First-principles data

Crystal & Symmetry & Case & Method & Remark & Result \\
\hline
amorphous carbon-doped silicon oxide (SiCOH) with a methyl/Si molar ratio of two thirds (represented by Si27C18O45H54) & - & one H2 molecule, at one cell's bottleneck, in a ring of 13 Si and 13 O atoms, centred 1.39 Å from the nearest atom of the undisturbed glass, closest contact H to H 2.20 Å, at the transition state & r2SCAN+rVV10 & the glass is a bond-switching model & highest harmonic normal-mode frequency of the gas species with the glass network fixed 4410 cm^-1; ω_harm of the guest (2nd highest mode, fixed host) 460 cm^-1; 3rd highest harmonic vibrational wavenumber of the guest in the rigid glass 240 cm^-1; 4th highest guest harmonic frequency in the frozen-host approximation 210 cm^-1 \\
[In(C3H6NO2)(H2O)4]²⁺ in aqueous solution & - & octahedral, singlet, ligand bound by 1 amine N and 1 carboxyl O; ligand, in any protonation state: L-alaninate & ωB97M-V/SMD//B3LYP-D4 with no outer waters & - & Wiberg bond order of the In–O(carboxyl) bond 0.40; WBI of the In–N bond to the ligand's amino group 0.39; minimum indium–water Wiberg bond index 0.30; WBI_max(In–OH₂) 0.32 \\
Pca2₁ ZrO2 with 6.25% Si on the cation sites & - & no applied stress, one SQS realization with cell contents Zr30Si2O64 & LDA & not checked against measurements & tr(ε_∞)/3 5.36 \\
conversion of Si2H6* and Cl* to SiH3SiH2* and HCl* on the Si-terminated (210) facet of TiSi (unit cell with b < c < a) & - & - & RPBE//rev-vdW-DF2 & an adsorbate has partly split; the barrier may be too low, as DFT didn't follow the whole path; the barrier may be far too high, as the path may not begin at the reactant's lowest pose & E_a relative to separately adsorbed reactants 1.96 eV \\
gas-phase dissociation IrMe(CO)⁻ → Ir(CO)⁻ + CH3 & - & - & ωB97M-V//ωB97X-D3(BJ) & not checked against measurements; unsure, as CCSD(T) disagrees; includes a large, rough spin-orbit shift & dissociation energy D_0 3.59 eV \\
amorphous form of InGaZnO4 & - & O atom (bonded to 1 In, 1 Ga and 1 Zn at 1.79 to 2.07 Å), melt-quench model no. 1, without defects & HSE06 on r2SCAN geometries & such values missed their lab check; a learned potential made the glass & ¹⁷O quadrupole coupling constant (C_Q) 5.49 MHz \\
gas-phase dissociation GaMeBr2⁺ → GaMeBr⁺ + Br & - & - & ωB97M-V//ωB97X-D3(BJ) & not checked against measurements & dissociation energy D_0 0.74 eV \\
[Ti(H3SiO4)(OH)(H2O)4]²⁺ in aqueous solution & - & octahedral, singlet, ligand bound by 1 O, protonated at O ×3; ligand, in any protonation state: silicate & ωB97M-V/SMD//B3LYP-D4 with no outer waters & - & Ti-O(ligand) bond order (Wiberg) 1.08; Ti–hydroxido Wiberg BO 1.22; minimum titanium–water Wiberg bond index 0.31; WBI_max(Ti–OH₂) 0.42 \\
amorphous In-Ga-Zn-O (In:Ga:Zn = 10:1:1) & - & Zn atom (neighbours O at 2.01, 2.04, 2.05, 2.17 and 2.18 Å; nearest metal In at 2.98 Å), melt-quench model no. 2, without defects & LAK ΔSCF on r2SCAN geometries & not checked against measurements; a learned potential made the glass & Zn 2p binding energy relative to the average for zinc in the defect-free film 0.22 eV \\
substitutional Ta at a top-layer Al site of the Al-terminated θ-CuAl2(001) surface & - & - & r2SCAN+rVV10 on rescaled rev-vdW-DF2 geometries & the same calculation in rev-vdW-DF2 missed its lab check on pure metals & substitution energy of Ta for Al relative to bulk Ta and bulk Al 1.22 eV; energy of the impurity at this site relative to the same kind of site 4.7 Å deep (negative means more stable here) 0.86 eV \\
electron-impact fragmentation of TiHCl gas into the cation TiH⁺ and the atomic anion Cl⁻ & - & - & r2SCAN-D4//ωB97X-D3(BJ) & not checked against measurements & thermochemical threshold E_th(0 K) 8.12 eV \\
C & Fd-3m & F on C's site, charge -2, spin 1/2, about Cs symmetry, nucleus: C with 4 C at 1.46 to 1.55 Å, 1.46 Å from the atom with the most spin & PBEsol on HSE06 geometries & - & isotropic ¹³C hyperfine coupling constant -15.3 MHz; dipolar ¹³C hyperfine coupling constant T (A∥ = a_iso + 2T) 0.91 MHz; net unpaired spin inside the atomic Voronoi polyhedron 0.002 electrons \\
Si(100)-(2×1) with two H atoms per dimer, one at each end & - & C atom (in C7H7O; bonded to 2 H, O and C) of reacted benzaldehyde (turned into C7H7O (with H from the slab, on Si)), areal coverage of 0.85 per square nanometer & HSE06 ΔSCF on r2SCAN+rVV10 geometries & its lab check passed, but had no case like this; other products may be lower & binding energy E_b of the carbon 1s level with respect to the vacuum level of the surface without adsorbates (calibrated to one measured line) 291.03 eV \\
cleavage of free NbO(OH)2⁺ into Nb(OH)2 and O with the charge retained on the O fragment & - & - & ωB97M-V//ωB97X-D3(BJ) & not checked against measurements & dissociation energy D_0 13.33 eV \\
TiN(111) with a full layer of O in place of the next N layer, with adsorbed SiH2Cl2 & - & not dissociated, surface concentration 1.08E14 cm-2 & vdW-DF2 & not checked against measurements; an idealized termination & binding energy to the surface (negative if bound) -0.35 eV \\
V_O+H complex in a-InZnO with In:Zn = 1:5 & - & total charge -1, r(H–Zn) = 1.74 Å, r(H–In) = 2.27 Å, r(H···O) = 2.75 Å to the nearest O & r2SCAN & a learned potential made the glass; this method's wavenumbers just missed their lab check & highest-frequency H vibrational mode (harmonic) 1044 cm^-1; H Bader charge -0.50 e \\
amorphous indium zinc oxide with an atomic In:Zn ratio of 1:3 & - & O atom (bonded to 2 In and 2 Zn; 3.05 Å from the defect) at an O vacancy (charge +2; the missing O was bonded to 1 In and 3 Zn; nearest metals Zn at 1.9 Å, In at 2.6 Å, Zn at 2.7 Å, Zn at 2.7 Å and Zn at 3.1 Å) & r2SCAN & not checked against measurements; a learned potential made the glass; without the cell's charged background, about 0.2 eV higher per unit of positive charge; with the core hole its sign may differ & O 1s binding energy shift in the initial-state approximation, relative to the O mean in the pristine film 0.65 eV; O 1s binding energy shift in the initial-state approximation, relative to the same atom without the defect 0.28 eV \\
Mo adatom on pseudomorphic 2 ML Ir/Ru(0001) & - & - & PBEsol & the same calculation in r2SCAN+rVV10 missed its lab check on metal adatoms; the added element's arrangement is assumed & ΔE_ads from the free atom (negative = exothermic) -6.260 eV \\
clean (110)-oriented RuAl surface & - & N atom (bonded to H and 2 C, and to Ru of the surface) of intact adsorbed HNMe2, areal coverage of 1.00 per square nanometer & r2SCAN on r2SCAN+rVV10 geometries & - & Bader charge on N in the ground state -1.11 e; atoms-in-molecules (AIM) charge on N with the core vacancy present and its charge counted -1.18 e; adsorbate Bader electron gain in the core-hole state (overstates charge transfer) 0.39 \\
[CaCl(OH)(H2O)5] species in an aqueous medium & - & distorted pentagonal bipyramidal, singlet & ωB97M-V/SMD//B3LYP-D4 with no outer waters & - & WBI(Ca–Cl) 0.14; minimum calcium–water Wiberg bond index 0.04; WBI_max(Ca–OH₂) 0.06; Ca–hydroxido Wiberg BO 0.05 \\
aqueous cleavage of the Ge-O bond of Ge(GeH3)3-OH (a cluster model of germanium) by F⁻ & - & 3 additional explicit water molecules, 1 M etchant, associative mechanism & ωB97M-V/C-PCM//B3LYP-D4 & this method missed its lab check; no saddle was found, so a constrained structure stands in for it & first transition-state free energy referenced to the reactants at infinite separation (germanium–fluorine bond formation, 25 °C) 72.2 kJ mol⁻¹ \\
amorphous indium gallium oxide with an atomic In:Ga ratio of 3:1 & - & O atom (neighbours Ga at 1.98 Å (which has 4 O), In at 2.18 Å (5 O), In at 2.27 Å (4 O), In at 2.53 Å (6 O); 2.58 Å from the defect) at an O vacancy holding one H (charge +1; as H on metal; the missing O was bonded to 1 In and 2 Ga; nearest metals Ga at 2.1 Å, In at 2.3 Å, Ga at 2.7 Å, Ga at 3.3 Å and In at 3.5 Å) & r2SCAN & not checked against measurements; a learned potential made the glass; without the cell's charged background, about 0.2 eV higher per unit of positive charge; with the core hole its sign may differ & O 1s binding energy shift in the initial-state approximation, relative to the O mean in the pristine film 0.07 eV; O 1s binding energy shift in the initial-state approximation, relative to the same atom without the defect 0.32 eV \\
XeF2 on hydroxylated monoclinic HfO2(-111) with 2.3 terminal and 2.3 bridging OH per nm² & - & not dissociated, surface concentration 0.76E14 cm-2 & HSE06-D3//r2SCAN+rVV10 & not checked against measurements; at best metastable, as a reacted form is lower in r2SCAN+rVV10 & binding energy to the surface (negative if bound) -1.00 eV \\
substitutional W at the Mo site 2.3 Å below the Mo/Si-terminated (110) surface of tetragonal MoSi2 & - & - & rev-vdW-DF2 & - & W z-coordinate relative to the top atoms of the clean slab (positive towards vacuum) -2.30 angstrom; W displacement from the ideal lattice site 0.01 angstrom; W–Si nearest-neighbour distance 2.60 angstrom; W–Mo nearest-neighbour distance 3.17 angstrom; net Bader charge of W 0.07 e; maximum host-atom displacement Δr_max 0.02 angstrom \\